DFT results

## ordered Sr₀.₅Ca₀.₅O (R3̄m)
r²SCAN results
centroid of the Sr-projected phonon DOS: 154 cm^-1
centroid of the Ca-projected phonon DOS: 221 cm^-1
centroid of the O-projected phonon DOS: 322 cm^-1

## TeO₃ (C2/m)
r2SCAN+rVV10 results
centroid of the Te-projected phonon DOS: 246 cm^-1
centroid of the O-projected phonon DOS: 484 cm^-1

## CaIn₂O₄ (Fd3̄m)
r²SCAN results
centroid of the Ca-projected phonon DOS: 239 cm^-1
centroid of the In-projected phonon DOS: 172 cm^-1
centroid of the O-projected phonon DOS: 406 cm^-1

## MgVF₆ (P1̄)
r2SCAN+U results
centroid of the Mg-projected phonon DOS: 330 cm^-1
centroid of the V-projected phonon DOS: 377 cm^-1
centroid of the F-projected phonon DOS: 304 cm^-1

## hexagonal Sb₂Te
r2SCAN+rVV10 results
centroid of the Sb-projected phonon DOS: 97 cm^-1
centroid of the Te-projected phonon DOS: 89 cm^-1

## NiPS₄ (P1̄)
r2SCAN+rVV10 results
centroid of the Ni-projected phonon DOS: 216 cm^-1
centroid of the P-projected phonon DOS: 397 cm^-1
centroid of the S-projected phonon DOS: 246 cm^-1

## Ga₂AlCrO₆ (R3)
r2SCAN+U results
centroid of the Ga-projected phonon DOS: 236 cm^-1
centroid of the Al-projected phonon DOS: 414 cm^-1
centroid of the Cr-projected phonon DOS: 336 cm^-1
centroid of the O-projected phonon DOS: 503 cm^-1

## YHfSbO6 (P-31c)
r²SCAN results
centroid of the Y-projected phonon DOS: 169 cm^-1
centroid of the Hf-projected phonon DOS: 154 cm^-1
centroid of the Sb-projected phonon DOS: 243 cm^-1
centroid of the O-projected phonon DOS: 449 cm^-1

## Ti₅AlSb₂ (I4/mcm)
r²SCAN results
centroid of the Ti-projected phonon DOS: 210 cm^-1
centroid of the Al-projected phonon DOS: 313 cm^-1
centroid of the Sb-projected phonon DOS: 142 cm^-1

## NaMnSi2O6 (C2/c)
r2SCAN+U results
centroid of the Na-projected phonon DOS: 204 cm^-1
centroid of the Mn-projected phonon DOS: 285 cm^-1
centroid of the Si-projected phonon DOS: 586 cm^-1
centroid of the O-projected phonon DOS: 509 cm^-1

## triclinic CuWO₄ (P1̄)
r²SCAN results
centroid of the Cu-projected phonon DOS: 198 cm^-1
centroid of the W-projected phonon DOS: 193 cm^-1
centroid of the O-projected phonon DOS: 478 cm^-1

## PbO (Pnma)
r2SCAN+rVV10 results
centroid of the Pb-projected phonon DOS: 87 cm^-1
centroid of the O-projected phonon DOS: 324 cm^-1

## In2RhS4 (Imma)
r²SCAN results
centroid of the In-projected phonon DOS: 112 cm^-1
centroid of the Rh-projected phonon DOS: 169 cm^-1
centroid of the S-projected phonon DOS: 252 cm^-1

## galenobismutite (PbBi₂S₄)
r2SCAN+rVV10 results
centroid of the Pb-projected phonon DOS: 55 cm^-1
centroid of the Bi-projected phonon DOS: 73 cm^-1
centroid of the S-projected phonon DOS: 194 cm^-1

## ZnScInS4 (Imma)
r²SCAN results
centroid of the Zn-projected phonon DOS: 136 cm^-1
centroid of the Sc-projected phonon DOS: 206 cm^-1
centroid of the In-projected phonon DOS: 116 cm^-1
centroid of the S-projected phonon DOS: 245 cm^-1

## Ag₆HfF₁₂ (R3̄)
r²SCAN results
average phonon wavenumber: 179 cm^-1
Debye temperature from the first moment of the phonon density of states: 344 K
largest frequency gap in the phonon band structure: 102 cm^-1
zero-point energy: 33.3 meV per atom
specific isochoric heat capacity cv at T = 298 K: 0.413 kJ/(kg K)